Computed values

At the DFT-PBEsol level, wurtzite GaN with 50% Sc on the cation sublattice ((0001) film, biaxial strain ε = +1%, one quasi-random cation arrangement in a Ga<sub>24</sub>Sc<sub>24</sub>N<sub>48</sub> cell) (remark: the same calculation in r2SCAN+rVV10 missed its lab check) shows an optical permittivity perpendicular to c of 6.46 and an optical permittivity along c of 6.81.

According to DFT (LDA), wurtzite GaN with 4.17% B on the cation sublattice (0 GPa, Ga<sub>46</sub>B<sub>2</sub>N<sub>48</sub> quasirandom supercell, single configuration) (remark: the same calculation in r2SCAN+rVV10 missed its lab check) has an optical permittivity perpendicular to c of 5.64 and an optical permittivity along c of 5.82.

At the DFT (LDA) level, zinc- and niobium-codoped wurtzite GaN, with 4.17% and 2.08% of cation sites occupied, respectively (0 GPa, Ga<sub>45</sub>Zn<sub>2</sub>NbN<sub>48</sub> quasirandom supercell, single configuration) (remark: the same calculation in r2SCAN+rVV10 missed its lab check) shows an optical permittivity perpendicular to c of 5.85 and an optical permittivity along c of 6.07.

According to r2SCAN+rVV10, magnesium- and hafnium-codoped wurtzite GaN, with 8.33% and 8.33% of cation sites occupied, respectively ((0001) film, biaxial strain ε = +2%, one quasi-random cation arrangement in a Ga<sub>40</sub>Mg<sub>4</sub>Hf<sub>4</sub>N<sub>48</sub> cell) (remark: this method missed its lab check) has an optical permittivity perpendicular to c of 5.64 and an optical permittivity along c of 5.73.

At the DFT-PBEsol level, magnesium- and zirconium-codoped wurtzite Al<sub>0.75</sub>Sc<sub>0.25</sub>N, with 4.17% and 4.17% of cation sites occupied, respectively (0 GPa, Al<sub>32</sub>Sc<sub>12</sub>Zr<sub>2</sub>Mg<sub>2</sub>N<sub>48</sub> quasirandom supercell, single configuration) (remark: the same calculation in r2SCAN+rVV10 missed its lab check) shows an optical permittivity perpendicular to c of 5.39 and an optical permittivity along c of 5.70.

At the DFT-PBEsol level, wurtzite-structure AlN ((0001) layer biaxially strained by +3%) (remark: the same calculation in r2SCAN+rVV10 missed its lab check) shows an optical permittivity perpendicular to c of 4.64 and an optical permittivity along c of 4.83.

At the DFT-r2SCAN level, calcium- and silicon-codoped wurtzite GaN, with 16.7% and 16.7% of cation sites occupied, respectively (0 GPa, Ga<sub>32</sub>Ca<sub>8</sub>Si<sub>8</sub>N<sub>48</sub> quasirandom supercell, single configuration) (remark: the same calculation in r2SCAN+rVV10 missed its lab check) shows an optical permittivity perpendicular to c of 5.32 and an optical permittivity along c of 5.41.

At the DFT (LDA) level, wurtzite Al0.67Sc0.33N with Zn on 2.08% of the cation sites and Si on 2.08% of the cation sites (stress-free, one quasi-random Al30Sc16SiZnN48 cell) (remark: the same calculation in r2SCAN+rVV10 missed its lab check) shows an optical permittivity perpendicular to c of 5.39 and an optical permittivity along c of 5.71.